First-principles data

When ZrAs2O6F2 in P-3m1 (at 8 GPa) is calculated with HSE06+D3, the volume is 12 Å³ per atom.